Simulation summary

Crystal & Space group & Functional & Energy of formation [eV per atom] & observed \\
\hline
hexagonal ScAl$_2$ & P6/mmm & r2SCAN & -0.5 & ScAl2 (Fd-3m): formation enthalpy -141.6 kJ/mol (reaction calorimetry) \\